First-principles data

CdZn2S3 (I-4m2), -1% biaxial strain parallel to (001) / PBE+D3(BJ) / energy relative to the unstrained cell: 1.061 meV/atom / mean in-plane stress, positive in tension: -0.725 GPa
GeSi2 (Cm), +0.75% uniaxial strain along [001] / Tersoff (force field) / energy relative to the unstrained cell: 0.478 meV/atom / uniaxial stress, positive in tension: 0.981 GPa
Hf8Al4CN3 (P-3m1), +4.5% biaxial strain parallel to (0001) / SevenNet-l3i5 (machine-learned potential) / energy relative to the unstrained cell: 47.36 meV/atom / mean in-plane stress, positive in tension: 10.03 GPa
3C-SiC, +3% biaxial strain parallel to (110) / PBE+D4 / energy relative to the unstrained cell: 30.93 meV/atom / mean in-plane stress, positive in tension: 15.31 GPa
GaAl2N3 (Cm), ε_[100] = +3%, uniaxial / PBE / energy relative to the unstrained cell: 8.476 meV/atom / uniaxial stress, positive in tension: 8.306 GPa
B1 PbTe, ε_[001] = +2.4%, uniaxial / MACE-MPA-0 (machine-learned potential) / energy relative to the unstrained cell: 5.179 meV/atom / uniaxial stress, positive in tension: 1.888 GPa
Li2ClF (P4/mmm), +3% uniaxial strain along [100] / revTPSS / energy relative to the unstrained cell: 2.400 meV/atom / uniaxial stress, positive in tension: 2.158 GPa
WSeTe (P-6m2), +3% equibiaxial strain in (0001), other strain components zero / rev-vdW-DF2 / energy relative to the unstrained cell: 22.60 meV/atom / mean in-plane stress, positive in tension: 4.989 GPa